Q: What does optB88-vdW//rev-vdW-DF2 give for atomic boron adsorbed on molybdenum (110) with fluorine preadsorbed at 10.7 atoms/nm² (1.12 nm² cell) (remark: the same calculation in rev-vdW-DF2 missed its lab check on clean surfaces; the layer has a lower arrangement that the search missed)?
A: The formation energy w.r.t. BH3(g) + H2(g) is -0.48 eV and the change in E_ads with respect to the pristine surface (positive = less strongly bound) is 0.36 eV.

Task: estimate the DD-PBE0 result for O interstitial in amorphous In-Ga-O (In:Ga = 1:1) (at a site where it rests at charge 0 as a peroxide ion, with O bonded to Ga at 1.89 Å, In at 2.21 Å, and O bonded to In at 2.15 Å, Ga at 2.27 Å, In at 2.37 Å, Fermi level at the conduction band minimum, against ½O2) (remark: a learned potential made the glass; not checked against measurements, and a related check on crystals missed; a single hole may be bound too weakly; one site in one model).
Answer: defect formation energy, q = -1 0.17 eV

Q: What does optB88-vdW//rev-vdW-DF2 give for Ru(CH3NC(CH3)NCH2)(Me-amd)(CO)2 adsorbed on Ru(10-11) (Me-amd: N,N'-dimethylacetamidinate) (remark: the same calculation in rev-vdW-DF2 missed its lab check)?
A: The formation energy (reference states: Ru(s), CH4(g), NH3(g), H2O(g), H2(g)) is 7.66 eV.

Task: estimate the RPBE//rev-vdW-DF2 result for CH2NC(CH3)NC/CoSi(100) with mixed Co/Si termination (remark: the same calculation in rev-vdW-DF2 missed its lab check).
Answer: formation energy (gas-phase references: CH4, NH3, H2) 6.67 eV

Task: estimate the HISS result for a substitutional nitrogen impurity (N_O) in amorphous In-Ga-Zn-O of composition In:Ga:Zn = 5:1:6 (mean over sites, Fermi level at the conduction band minimum, against ½N2 and ½O2) (remark: a learned potential made the glass; not checked against measurements, and a related check on crystals missed; a single hole may be bound too weakly).
Answer: defect formation energy, q = 0 4.78 eV

Q: What does optB88-vdW//rev-vdW-DF2 give for Al(Me-amd)I adsorbed on Al/Rh-terminated RhAl(110) (Me-amd: N,N'-dimethylacetamidinate) (remark: the same calculation in rev-vdW-DF2 missed its lab check; a pose with a barely broken bond is lower; some starts fell apart, so it may be short-lived)?
A: The formation energy (reference states: Al(s), CH4(g), NH3(g), HI(g), H2(g)) is -0.28 eV.

Task: estimate the RPBE//rev-vdW-DF2 result for Cu(hfac) adsorbed on Al-terminated θ-CuAl2(001) (hfac: hexafluoroacetylacetonate) (remark: the same calculation in rev-vdW-DF2 missed its lab check).
Answer: formation energy (reference states: Cu(s), H2O(g), CH4(g), HF(g), H2(g)) 9.90 eV

Task: estimate the rev-vdW-DF2 result for CHCHCHCHCHC adsorbed on Co(0001) (remark: this method missed its lab check).
Answer: formation energy w.r.t. CH4(g) + H2(g) 5.79 eV

Q: What does HISS give for a vacant N site near the interface of Si3N4 on both polar faces of Al0.25Ga0.75N (2.3 Å into the amorphous Si3N4 from interface 2, the N face, (000-1), of Al0.25Ga0.75N against Si3N4, at a site bonded to 3 Si, Fermi level at the VBM of Al0.25Ga0.75N, against N2 molecules) (remark: one site in one model; the defect moves or rebonds away from this site; not converged with the cell's size; not checked against measurements)?
A: The formation energy (q = -1) is 5.79 eV, the formation energy (q = -2) is 11.99 eV and the formation energy (q = -3) is 16.58 eV.

Task: estimate the HSE06 result for O interstitial in amorphous In-Zn-O (In:Zn = 2:1) (at a site where it rests at charge 0 as a peroxide ion, with O bonded to In at 2.20 Å, In at 2.26 Å, and O bonded to In at 2.18 Å, In at 2.26 Å, In at 2.31 Å, Fermi level at the conduction band minimum, against ½O2) (remark: a learned potential made the glass; not checked against measurements, and a related check on crystals missed; one site in one model).
Answer: defect formation energy, q = 0 0.75 eV and defect formation energy, q = -2 0.12 eV

Task: estimate the r²SCAN+rVV10//rev-vdW-DF2 result for Cp adsorbed on Al/Ni-terminated NiAl(110) precovered with 6.4 Al(CH3) per nm² (0.94 nm² cell) (remark: the same calculation in rev-vdW-DF2 missed its lab check on clean surfaces).
Answer: formation energy w.r.t. CH4(g) + H2(g) 7.81 eV

Task: estimate the rev-vdW-DF2 result for SiH2Cl adsorbed on Si-terminated CoSi2(111) precovered with 4.0 (Cp) per nm² (1.49 nm² cell) (remark: this method missed its lab check on clean surfaces; the surface itself rearranges).
Answer: formation energy (gas-phase references: SiH4, HCl, H2) -1.30 eV

Q: What does HSE06 give for hydrogen interstitial close to the amorphous Al2O3/amorphous SiO2 interface (3.5 Å into the amorphous SiO2 from interface 2, bonded to 1 O at charge +1, bonded to 2 Al at charge -1, Fermi level at the VBM of amorphous Al2O3, against H2 molecules) (remark: one site in one model; not converged with the cell's size; its depth differs with its charge; not checked against measurements)?
A: The formation energy (q = +1) is -2.83 eV.

Task: estimate the PBEsol result for an Cu vacancy in the (100) surface of fcc Cu (ideal cut) (remark: not checked against measurements).
Answer: E_f (relative to bulk) 0.63 eV

Q: What does r²SCAN+rVV10//rev-vdW-DF2 give for CHOH on the Si-terminated (111) surface of C54-phase TiSi2 (remark: the same calculation in rev-vdW-DF2 missed its lab check)?
A: The formation energy (gas-phase references: CH4, H2O, H2) is 2.02 eV.

Q: What does HSE06 give for the self-trapped-hole peroxide state (q = +2) in a-In-Ga-Zn-O with In:Ga:Zn = 3:1:1 (on atoms within a few Å of an O site at the top of the valence band, originally bonded to Ga at 1.83 Å, Zn at 2.03 Å, In at 2.10 Å, Fermi level at the conduction band minimum, against the perfect film) (remark: a learned potential made the glass; not checked against measurements, and a related check on crystals missed; one site in one model)?
A: The defect formation energy, q = +2 is 3.03 eV.

Task: estimate the HSE06 result for O_i in low-density a-InGaZnO4 (ρ = 5.53 g/cm³) (mean over 3 sites with 1 In + 1 Ga + 1 Zn around the defect's anion, Fermi level at the conduction band minimum, against ½O2) (remark: a learned potential made the glass; not checked against measurements, and a related check on crystals missed).
Answer: defect formation energy, q = -2 -1.36 eV

Q: What does HISS give for O interstitial in amorphous In-Ga-O (In:Ga = 2:1) (at a site where it rests at charge 0 as a peroxide ion, with O bonded to Ga at 2.03 Å, In at 2.17 Å, In at 2.58 Å, and O bonded to Ga at 2.13 Å, In at 2.23 Å, Fermi level at the conduction band minimum, against ½O2) (remark: a learned potential made the glass; not checked against measurements, and a related check on crystals missed; one site in one model)?
A: The defect formation energy, q = 0 is 0.47 eV and the defect formation energy, q = -2 is -1.15 eV.

Q: What does HSE06 (relaxed in HSE06) give for F interstitial in amorphous In-Ga-O (In:Ga = 1:5) (at a site where it rests at charge -1 as a fluoride ion, with F bonded to Ga at 2.00 Å, In at 2.22 Å, Fermi level at the conduction band minimum, against ½F2) (remark: a learned potential made the glass; not checked against measurements; one site in one model)?
A: The defect formation energy, q = -1 is -3.20 eV.

Q: What does HISS give for a substitutional chlorine impurity (Cl_O) in amorphous In-Ga-Zn-O of composition In:Ga:Zn = 1:4:1 (at an O site originally bonded to Ga at 1.91 Å, Zn at 1.92 Å, In at 2.44 Å, Fermi level at the conduction band minimum, against ½Cl2 and ½O2) (remark: a learned potential made the glass; not checked against measurements; one site in one model; includes a lasting rearrangement of the glass)?
A: The defect formation energy, q = -1 is 3.43 eV.

Q: What does HISS give for hydrogen interstitial close to the amorphous Al2O3/amorphous InGa3Zn2O8 interface (4.0 Å into the amorphous InGa3Zn2O8 from interface 1, bonded to 1 O at charge +1, bonded to 1 Ga + 1 Zn at charge -1, Fermi level at the VBM of amorphous InGa3Zn2O8, against H2 molecules) (remark: one site in one model; not checked against measurements)?
A: The formation energy (q = +1) is -3.86 eV.

Q: What does r²SCAN+rVV10//rev-vdW-DF2 give for CH3CHC adsorbed on Si-terminated TaSi2(10-12) (remark: the same calculation in rev-vdW-DF2 missed its lab check)?
A: The formation energy w.r.t. CH4(g) + H2(g) is 2.57 eV.

Q: What does HSE06 (relaxed in HSE06) give for a substitutional nitrogen impurity (N_O) in amorphous In-Ga-Zn-O of composition In:Ga:Zn = 3:2:1 (at an O site originally bonded to Ga at 1.85 Å, Ga at 1.88 Å, In at 2.20 Å, Fermi level at the conduction band minimum, against ½N2 and ½O2) (remark: a learned potential made the glass; not checked against measurements, and a related check on crystals missed; one site in one model)?
A: The defect formation energy, q = +1 is 5.41 eV, the defect formation energy, q = 0 is 4.54 eV and the defect formation energy, q = -1 is 4.09 eV.

Q: What does HSE06 give for a substitutional fluorine impurity (F_O) in amorphous In-Ga-Zn-O of composition In:Ga:Zn = 1:3:6 (at an O site originally bonded to Ga at 1.87 Å, Ga at 1.92 Å, Zn at 2.02 Å, In at 2.42 Å, Fermi level at the conduction band minimum, against ½F2 and ½O2) (remark: a learned potential made the glass; not checked against measurements; one site in one model; may include the glass's own relaxation; the ion has left its site, so it's more like an interstitial near a neutral vacancy)?
A: The defect formation energy, q = -1 is 0.63 eV.